At the RPBE//r2SCAN+rVV10 level, the reaction BCl2* → BCl* + Cl* (decomposition of an adsorbed fragment; the group's Cl moves to a surface Ge atom that is three or more bonds from its site, and its B atom bonds to a surface Ge atom that is bonded to its site) at neighbouring atoms of two dimers in one row (Ge-BCl2 and Ge-Cl) on clean Ge(001)-(2×1) apart from the reaction site (slab model with a 2.56 nm² lateral cell) (remark: not checked against measurements; other bonds change too) shows a reaction energy, E(products) − E(reactants) of 0.42 eV. According to r2SCAN, an In atom (bonded to 6 O; to 5 O without the defect; 2.60 Å from the defect) at interstitial H (charge +1; as a hydroxyl; nearest metals In at 2.6 Å, In at 2.7 Å, In at 2.7 Å, Ga at 2.8 Å and In at 3.0 Å) in amorphous 3:2:1 indium-gallium-zinc oxide (remark: not checked against measurements; a learned potential made the glass; without the cell's charged background, about 0.2 eV higher per unit of positive charge; with the core hole its sign may differ) has an initial-state ΔBE(In 1s) vs. the In mean in the defect-free film of 0.00 eV and an In 1s BE shift (initial state only, same atom, defective minus pristine) of 0.04 eV. According to HSE06-D3(BJ)//r2SCAN+rVV10, the reaction O-La(C5H5)2* + O3 → O-La(C5H5)(C5H5O3)* (oxidant's insertion; following O-H* + LaCp3 → O-La(C5H5)2* + CpH; the grafted La is bonded to two O and two OH of the surface) on α-cristobalite SiO2(101) with 4.9 single silanols per nm² (1.63 nm² cell) (remark: not checked against measurements; one determinant describes ozone poorly; other bonds change too) has a transition-state energy relative to an intermediate of 0.86 eV, a saddle-point energy relative to the separated reactants of 0.05 eV and a reverse activation energy from an intermediate of 1.05 eV. At the r2SCAN+rVV10 level, C2H6 adsorbed on aminated monoclinic HfO2(001), with 3.8 bridging NH2 and 3.8 bridging OH per nm² (coverage 0.95 per nm², intact) (remark: the surface is metastable, as it has a lower form) shows a surface preparation energy (distortion to the adsorption geometry) of 0.00 eV, an adsorbate distortion energy of 0.00 eV, an interaction energy of adsorbate and substrate frozen in their adsorbed geometries of -0.33 eV and a nonlocal dispersion contribution to the adsorption energy of -0.20 eV. According to r2SCAN on HSE06 geometries, Sr substituting for Hf paired with Ta substituting for Hf in HfZrO4 (Pc) (polar orthorhombic phase, Hf and Zr in alternate (001) planes, charge 0, spin 1/2, about C1 symmetry, nucleus: Zr with 7 O at 2.03 to 2.29 Å, 4.01 Å from the atom with the most spin) (remark: this charge is never the stable one) has a ⁹¹Zr quadrupole coupling constant C_Q of 22.6 MHz and a Voronoi spin population of the atom of 0.008 electrons. At the r2SCAN on HSE06 geometries level, Ti substituting for Si paired with a F interstitial defect in 4H-SiC (P63mc) (4H polytype, charge 0, spin 1/2, on the quasi-cubic site of Si, about Cs symmetry, nucleus: C with 4 Si at 1.91 to 1.99 Å and 1 Ti at 2.20 Å, 2.2 Å from the atom with the most spin) (remark: this charge is never the stable one) shows a Voronoi spin population of the atom of 0.054 electrons. At the LDA level, HfO2 (polar orthorhombic, No. 29) doped with Mg and Nb on 6.25% and 12.5% of the cation sites respectively (zero stress, single Hf26Nb4Mg2O64 SQS, homogeneous polarization switching via the tetragonal phase) (remark: not checked against measurements; the tetragonal structure is distorted) shows a ferroelectric switching barrier of 63.5 meV per formula unit, an energy offset of the reversed-polarization state from the starting state, without dopant migration of -7.4 meV per formula unit and a spontaneous polarisation along c, taken as half the switched charge of 56.5 μC/cm2. According to r2SCAN+rVV10, CaTiO3 perovskite, Ca site shared with 1 La and 1 K per 8 formula units (lowest arrangement found, stress-free, space group R3) (remark: not checked against measurements) has a ⟨Ca–X⟩ bond length of 2.452 Å, a shortest Ca–X bond (X = any bonded atom) of 2.318 Å, an effective CN of Ca atoms of 7.1, a maximum atomic displacement of Ca relative to its ideal position of 0.33 Å, a ⟨La–X⟩ bond length of 2.658 Å and a shortest La–X bond (X = any bonded atom) of 2.591 Å. At the HSE06 on r2SCAN geometries level, an O atom (bonded to 3 Ga at 1.85 to 1.92 Å) in amorphous GaZnO_x (Ga/Zn = 1/1) (quenched sample no. 6, free of defects) (remark: such values missed their lab check; a learned potential made the glass) shows a ¹⁷O quadrupolar coupling constant C_Q of 5.96 MHz. At the transition-state theory on r2SCAN+rVV10 level, one H2 molecule in amorphous CaMgSi2O6 (at one cell's bottleneck, in a ring of 1 Ca, 2 Mg, 2 Si and 5 O atoms, centred 1.73 Å from the nearest atom of the undisturbed glass, closest contact H to O 1.81 Å) (remark: not checked against measurements; a learned potential made the glass; uncertain by an order of magnitude or more; a real film may be far more permeable) shows a log₁₀ gas permeability in mol·m/(m²·s·Pa), that cell, dilute limit, 25 °C of -39.7, a log₁₀ gas permeability in mol·m/(m²·s·Pa), that cell, dilute limit, 200 °C of -30.1, a log₁₀ gas permeability in mol·m/(m²·s·Pa), that cell, dilute limit, 400 °C of -25.3 and a log₁₀ gas permeability in mol·m/(m²·s·Pa), that cell, dilute limit, 900 °C of -20.4. According to harmonic transition-state theory on rev-vdW-DF2, *CH3CH2OH → *CH3CHOH + *H on Rh(111) predosed with fluorine to 9.9 atoms nm⁻² (slab area 1.01 × 10⁻¹⁴ cm² per cell) (remark: this method missed its lab check on clean surfaces' barriers; includes a transfer of charge that depends on the cell, and is probably overstated) has a common logarithm of the rate constant of the back reaction in s⁻¹ per site, at 300 °C and unit coverages of 0.7. According to rev-vdW-DF2 on r2SCAN+rVV10 geometries, the reaction B-O + HCl → B-Cl + H-O of one molecule with one B-O bond in Si30B8O72 glass (a borosilicate with cation ratio B:Si = 4:15) (for cleavage of one typical 1.37 Å bond between the B under attack (bound to 3 O) and the departing O (bound to 1 B and 1 Si, bond angle 131°)) (remark: not checked against measurements; the glass is a bond-switching model) has an initial-state energy (molecule next to the bond) referenced to the free gas and the bare glass of -0.12 eV. At the r2SCAN level, an In atom (bonded to 5 O at 2.10 to 2.24 Å) in amorphous 10:1:1 indium-gallium-zinc oxide (quenched sample no. 7, free of defects) (remark: such values missed their lab check, which had only other elements; a learned potential made the glass; the sign means little, as η is near 1) shows a ¹¹⁵In quadrupolar coupling constant C_Q of 187 MHz and a quadrupolar asymmetry of 0.92. At the G0W0@ωB97X-D3(BJ)//ωB97X-D3(BJ) level, gaseous GaMeCl (name: chloro(methyl)gallium) (remark: not checked against measurements) shows an E_B of occupied level 7 (numbered from the HOMO, degenerate levels grouped) of 14.7 eV, an E_B of occupied level 8 (numbered from the HOMO, degenerate levels grouped) of 14.8 eV, an E_B of occupied level 9 (numbered from the HOMO, degenerate levels grouped) of 22.6 eV, an E_B of occupied level 10 (numbered from the HOMO, degenerate levels grouped) of 24.3 eV, an E_B of occupied level 11 (numbered from the HOMO, degenerate levels grouped) of 26.6 eV and an E_B of occupied level 12 (numbered from the HOMO, degenerate levels grouped) of 26.8 eV. According to DD-RSH-CAM, vanadium substituting for Al in Y3Al5O12 garnet (at the 16a Wyckoff position with 6 O nearest neighbours, average distance 1.92 Å) (remark: less sure for a partly filled d or f shell; a charge may not be stable; the carriers may be the host's own; the host's gap may be too wide; this method missed its lab check) has a trap level E_t − E_v (2−/−) of 7.91 eV and a trap depth E_c − E_t (2−/−) of 0.17 eV. At the HSE06 ΔSCF on r2SCAN geometries level, Ta substituting for W paired with a H interstitial defect in 2H-WS2 (P63/mmc) (2H polytype, at the measured lattice, charge 0, atom: W with 1 H at 1.83 Å and 6 S at 2.39 to 2.44 Å, 1.8 Å from the defect) (remark: such values missed their lab check, which had only other elements) shows a W 4f core-level binding energy shift from the defect-free crystal of 0.37 eV. At the r2SCAN+rVV10 level, a shorted capacitor of tetragonal (P4mm) KNbO3 (001) between Co-ended CoAl(001) electrodes (16 cation planes thick, ending in NbO2 below and KO above, CsCl-type CoAl strained to fit the film, abrupt single-domain model, polarized toward the top interface, reached by spontaneous reversal from the opposite polarity, at the interface that the polarization points away from) (remark: not checked against measurements) shows a distance between the film's outermost cation plane and the first electrode plane of 1.95 Å, an electrode rumpling (first atomic layer) of 0.00 Å, a net Bader charge on the half of the electrode adjacent to the interface of 1.06 e/nm², a mean QTAIM charge of the outermost O atoms in the film of -1.19 e and a z(outermost O) − z(outermost cations) in the film (z pointing outward) of 0.06 Å. At the r2SCAN level, an O atom (bonded to 3 In and 1 Zn; 2.44 Å from the defect) at an O vacancy with one H 2.3 Å away (charge -1; as H on metal; the missing O was bonded to 1 In and 3 Zn; the metals nearest to the vacant site are In at 1.5 Å, Zn at 1.7 Å, Zn at 1.9 Å, Zn at 2.4 Å and Zn at 3.4 Å) in amorphous InZnO_x (In/Zn = 1/1) (remark: such values missed their lab check; a learned potential made the glass; it may ionize in a larger cell; metals trap two of the electrons, and in HSE06 such forms are almost never as stable as charge +1; the sign means little, as η is near 1) shows a ¹⁷O quadrupolar coupling constant C_Q of -0.78 MHz and a quadrupolar asymmetry of 0.92. At the rev-vdW-DF2 level, Fe_3 adsorbed on pristine β-Si3N4(0001) (minimum-energy configuration found, non-reacted with the surface) (remark: the same calculation in r2SCAN+rVV10 missed its lab check; the surface is metastable, as it has a lower form) shows an energy released per atom when isolated adatoms aggregate into the cluster (positive if exothermic) of 0.05 eV, a single-atom removal energy, referenced to an isolated adatom on the surface of 0.42 eV, a formation energy per atom with respect to bulk metal of 0.37 eV and an E_b = (E_slab + n E_atom − E_cluster/slab)/n of 4.66 eV. At the binary-encounter-Bethe (BEB) theory on G0W0 levels//ωB97X-D3(BJ) level, gaseous MgCp2 (name: bis(cyclopentadienyl)magnesium) (remark: not checked against measurements) shows a total electron-impact ionization cross section at 70 eV of 26.9 Å², a total electron-impact ionization cross section at 100 eV of 25.8 Å², a total electron-impact ionization cross section at 200 eV of 20.0 Å², a total electron-impact ionization cross section at 500 eV of 11.5 Å² and a total electron-impact ionization cross section at 1000 eV of 6.95 Å². According to PBEsol (partly with r2SCAN force constants) + T-matrix, Hf substituting for Ga in zinc-blende GaP (q = +1) (remark: not checked against measurements; the defect's scattering is probably a little low; a charged defect's resonance can depend on the cell's size; from a small supercell, whose images affect the defect strongly) has a lowest-lying phonon scattering resonance frequency, phase-shift derived, sharp or broad of 1.9 THz. At the optB88-vdW on rev-vdW-DF2 geometries level, an ordered monolayer of the thiol C6H5F9S (R-SH → RS* + ½ H2, R = 1H,1H,2H,2H-perfluorohexyl) on clean TiN(100) surface (3.74 molecules per square nanometre, with 2 in the computational cell) (remark: not checked against measurements) shows a monolayer formation energy per molecule from the uncoated substrate and the vapor (negative values favorable) of -1.91 eV. At the HSE06 level, a P antisite on the In site in zinc-blende InP (μ_tot(q = +1) = 1 μB, μ_tot(q = 0) = 0 μB, q = 0 in a metastable atomic configuration) (remark: such values missed their lab check) shows a FWHM at 0 K of the luminescence from hole capture by a centre of charge 0 of 0.14 eV. According to LC-ωPBE-D3(BJ)/SMD//B3LYP-D4 with no outer waters, the aqueous conversion of [Y(H3SiO4)2(H2O)6]⁺ (dodecahedral, singlet, ligand bound by 2 O, protonated at O ×6) to [Y(H3SiO4)2(H2O)5]⁺ (pentagonal bipyramidal, singlet, ligand bound by 2 O, protonated at O ×6) (balanced by liquid water; ligand, in any protonation state: silicate) (remark: not checked against measurements) has a Gibbs energy change under standard-state conditions at 25 °C of -4.5 kJ mol⁻¹.